Compound	Symmetry	System	Method	Remark	Result
Ir2Ni	P-3m1	-	r2SCAN meta-GGA	-	cell volume per atom 13.2 Å3/atom
Pt4Ni4Ga	No. 139	-	r2SCAN meta-GGA	-	formation energy from the elements -0.26 eV per atom
C17H10N5O8Te4	No. 2	-	mTASK	doubtful	electron effective mass m* 3.82 m_e
CS14	No. 166	at 3 GPa	DFT-LDA	-	hole effective mass (harmonic mean over directions) 1.274 m_e
InMnVH6	P312	-	DFT (PBEsol)	-	magnetic moment 0.11 μB per atom
cesium monouranate	No. 139	-	r²SCAN+D4	without LO-TO splitting	top zone-centre optical mode 669 cm-1
VN4	No. 2	-	DFT (PBEsol)	not the ground state	magnetic moment 0.28 μB per atom
ordered Hf0.75Ti0.25Pd3	No. 164	-	r²SCAN+D3(BJ)-ATM	-	DOS within ~0.4 eV of EF 0.220 states/eV per atom
Ba2CdSeO6	No. 225	lattice parameters set to Ba2MgSeO6 values	HSE06 hybrid DFT	-	calculated min. direct gap 2.300 eV; median energy of optical excitations 11.11 eV
BiO2	I41/amd	-	MACE-MPA-0 (machine-learned potential)	-	relative energy (rutile phase = 0) 13.14 meV/atom
CaScPd2As2	No. 164	lattice parameters set to CaLaPd2As2 values	PBEsol+SOC	-	DOS within ~0.2 eV of EF 0.561 states/eV per atom
VAu3	No. 221	lattice parameters set to VPt3 values	DFT-LDA	doubtful	arithmetic mean of the Voigt and Reuss shear moduli 30.50 GPa; VRH-averaged elastic modulus E 88.84 GPa; elastic constant C11 350.1 GPa; polycrystalline Poisson's ratio ν (Hill average) 0.456; longitudinal acoustic velocity (polycrystalline average) 4.506 km/s; polycrystalline transverse sound velocity 1.278 km/s
Ta2Ge	No. 139	-	HSE06 hybrid DFT	-	bulk modulus K 203 GPa
TaNb2WSe8	No. 187	-	r²SCAN+rVV10	-	cell volume per atom 22.0 Å3/atom
MnCoNi6	Pmm2	+1.5% uniaxial strain along [001]	DFT (PBEsol)	-	calculated electronic band gap 0.00 eV
Na2TlAsO4	No. 121	lattice parameters set to Na2TlPO4 values	HSE06 hybrid DFT	-	calculated min. direct gap 4.500 eV; hole effective mass (harmonic mean over directions) 1.129 m_e